Computed values

| formula | symmetry | case | functional | result |
|---|---|---|---|---|
| LiMnVF6 | P4_2nm | - | DFT-LDA | density of states within about 0.4 eV of the Fermi energy 0.448 states/eV per atom; spin polarization ratio near the Fermi energy 100 %; maximum atom-resolved spin moment 4.365 μB |
| HfPtPd2Ge2 | P2/m | - | DFT (PBE) | density of states within about 0.4 eV of the Fermi energy 0.560 states/eV per atom |
| NbBi2O6 | Pbca | pressure: 5 GPa | DFT-LDA | density of states within about 0.4 eV of the Fermi energy 0.397 states/eV per atom |
| Fe4SbP | P4mm | on the lattice of Fe4AsP | PW91 | density of states within about 0.4 eV of the Fermi energy 0.962 states/eV per atom; maximum atom-resolved spin moment 2.061 μB |
| AuAg8In2Sb | Amm2 | (001) plane strained biaxially by -1.6% | DFT (PBE) | density of states within about 0.4 eV of the Fermi energy 0.314 states/eV per atom; energy difference ΔE with respect to the unstrained lattice 2.758 meV/atom; average in-plane stress (tensile positive) -1.515 GPa |
| HfNbO4 | Pmn2_1 | at the lattice parameters of HfTiO4 | DFT (r2SCAN) | density of states within about 0.4 eV of the Fermi energy 0.386 states/eV per atom |
| NbReSn2S8 | Pmm2 | - | DFT-LDA | density of states within about 0.4 eV of the Fermi energy 0.366 states/eV per atom |
| Fe6Co5Ni | Cmmm | +1% biaxial strain in the (001) plane | DFT (PBEsol) | density of states within about 0.4 eV of the Fermi energy 0.947 states/eV per atom; spin polarization ratio near the Fermi energy -65.97 %; maximum atom-resolved spin moment 2.716 μB; energy difference ΔE with respect to the unstrained lattice 1.216 meV/atom; average in-plane stress (tensile positive) 1.760 GPa |